Simulation summary

- Au2SeSO8 (P-4, tetragonal): LAK (remark: doubtful: it includes the strain energy of another functional's geometry) energy of mixing ΔE_mix (reference states: AuSO4 and AuSeO4, both in space group I-4) 2.810 meV/atom
- Ti2Ru (I4/mmm, tetragonal), (100) surface, 4.6 Å film: vdW-DF-cx workfunction 3.18 eV
- CdZnS2 (Pmc21), (010) surface, 6.9 Å film: PBEsol VBM depth below vacuum 5.88 eV
- MgZrZn2, (110) film, about 12 Å thick, with Hf for the outermost Mg: HSE12s calculated electronic band gap 0.00 eV
- IrBiSe (P213, cubic), (001) surface, 9.4 Å film: r²SCAN+D3(BJ)-ATM surface energy per unit area 1.15 J m⁻²
- V2Ru (P-3m1), neutral V vacancy (next to 8 V), 36-atom cell, V-rich: r²SCAN energy of formation 2.44 eV
- Y3AsS2 (Immm, orthorhombic), neutral vacant S site (Va_S), 30-atom cell, from the pure elements: HSE06 (remark: doubtful: it includes the strain energy of another functional's geometry) energy of formation 4.46 eV
- YRhGe (Pnma, orthorhombic), neutral H in an interstitial position (H_i), 24-atom cell: r²SCAN+D3(BJ) D(E) averaged from about 0.4 eV below to about 0.4 eV above E_F 0.461 states/eV per atom
- Cd3MgS3Se (Pmm2, orthorhombic): PET-OMAD-S (machine-learned potential) volume per atom 25.0 Å³/atom
- PdAgZnIn (F-43m, cubic): r²SCAN volume per atom 16.7 Å³/atom
- Rh5Ni (P4/mmm, tetragonal), (110) surface, 5.7 Å film: SevenNet-l3i5 (machine-learned potential) surface energy per unit area 1.93 J m⁻²
- YAlSi2 (P-3m1, trigonal), neutral vacant Si site (Va_Si) (3-fold site), 32-atom cell, from the pure elements: PBEsol (remark: doubtful) energy of formation 0.08 eV
- beta-mercury(II) sulfide (F-43m, cubic), substitutional Ge impurity at the Hg site (Ge_Hg), 1 in 16: HSE06 substitution energy 0.83 eV
- Sr2Pt4AlGe3 (P-4m2, tetragonal): HSE12 D(E) averaged from about 0.4 eV below to about 0.4 eV above E_F 0.401 states/eV per atom
- Pb8S2TeSe5 (I4/mmm, tetragonal): MACE-MPA-0 (machine-learned potential) volume per atom 30.2 Å³/atom
- Ba3Sr3Ca (P63/m, hexagonal): vdW-DF-cx D(E) averaged from about 0.4 eV below to about 0.4 eV above E_F 1.297 states/eV per atom
- TaRuCo2 (I4/mmm), (100) surface, 5.5 Å film: r²SCAN D(E) averaged from about 0.2 eV below to about 0.2 eV above E_F 1.419 states/eV per atom
- Tl2SeI4 (I4/mmm), (101) surface, 17.6 Å film: PET-MAD-S 1.6 (machine-learned potential) surface energy per unit area 0.08 J m⁻²
- monoclinic La2MnNiO6, (010) surface, 10.8 Å film: PBEsol+U (remark: doubtful: it includes the strain energy of another functional's geometry) surface energy per unit area 1.53 J m⁻²
- Zr5In (Cmmm, orthorhombic), (100) surface, 4.4 Å film: HSE12s D(E) averaged from about 0.2 eV below to about 0.2 eV above E_F 1.125 states/eV per atom
- CoNiCu6 (P3m1): r²SCAN+rVV10 magnetic moment per atom 0.27 μ_B/atom
- ordered Mg0.5Hg0.5S (Pna21, orthorhombic), (100) surface, 10.6 Å film: r²SCAN surface energy per unit area 0.40 J m⁻²
- RbUO3 (Pm-3m), Tl substituting for Rb, 1 in 7: r²SCANh calculated energy gap between occupied and unoccupied states 2.586 eV, cell spin magnetic moment 7 Bohr magnetons, maximum site-projected spin moment 0.891 Bohr magnetons
- TaRuNi4 (F-43m, cubic), neutral Ru-on-Ta antisite defect (Ru_Ta), 24-atom cell: r²SCAN average outward breathing displacement of the defect's nearest neighbours -0.016 Å, largest atomic shift in the host crystal 0.053 Å